Calculated properties

1. I/Rh(111) with 12.1 I atoms nm⁻² adsorbed on the originally clean surface, reaction 1/2 I2(g) → I(surface), 0.75 nm² cell: r2SCAN+rVV10 (remark: this method missed its lab check; a rebuilt layer, which a real surface needn't reach; r2SCAN+rVV10's magnetism here may be an artefact) avg. reaction energy, zero to current coverage -1.25 eV, ΔEr averaged over the coverage interval starting at 8.0 nm⁻² and ending at this coverage -0.47 eV
2. w-aluminum nitride, Hf_Al–Sc_Al complex, charge -1, spin 1, about Cs symmetry, nucleus: Hf with 5 N at 2.05 to 2.79 Å, part of the defect and with the most spin: r2SCAN on HSE06 geometries Voronoi spin population of the atom 0.647 electrons
3. rutile (titanium dioxide), Pd_Ti center, charge +2, spin 1, about Cs symmetry, nucleus: Ti with 6 O at 1.81 to 2.14 Å, 2.14 Å from the atom with the most spin: r2SCAN on HSE06 geometries (remark: hardly checked against measurements for such a metal; a lower, rearranged state exists; in a test radical the isotropic part was over 25% off the all-electron value) A_iso(⁴⁷Ti) 3.59 MHz, ⁴⁷Ti anisotropic hyperfine coupling b (A∥ = a + 2b) -0.04 MHz
4. aqueous equilibrium [Au(SO4)(H2O)]⁻ + SO4²⁻ ⇌ [Au(SO4)2]³⁻ + H2O, ligand, in any protonation state: sulfate: ωB97M-V/SMD//B3LYP-D4 with 12 explicit outer waters (remark: this method missed its lab check; the method's mean absolute error on like measurements is 2.5 log units) log10 of the association constant at 25 °C -3.5, ΔrG⦵(25 °C) 20.1 kJ mol⁻¹